DFT results

SmCrB4 [#55], non-spin-polarized
functional: r2SCAN+rVV10
formation energy: -0.6 eV per atom

AgSbS [#62]
functional: HSE06
calculated minimum direct energy gap: 0.88 eV